DFT results

formula	case	method	remark	Si 2p core-level shift relative to the same atom in the defect-free structure [eV]
SiO2 on 4H-SiC(11-20)	Si atom (bonded to 1 O at 1.83 Å and 3 C at 1.85 to 1.86 Å; 1.9 Å from the defect's centre; 2.3 Å into the 4H-SiC from the interface) at a C vacancy (charge +1; spin moment 1 μB; 2.2 Å into the 4H-SiC from the interface) in a stack	r²SCAN ΔSCF on HSE06 geometries	atoms' shifts narrowly missed their lab check; one small model of the interface; the mean of any spin-split line; atoms move off their sites; the frozen core made Si's shifts 12% too large in test molecules	1.50